Crystal; Space group; System; Theory; Substitution energy E_sub [eV]
AlGaMgSe2Te2; P1; Bi replacing Se (site 1 of 2), on 1 of 10 sublattice sites; r2SCAN; 2.56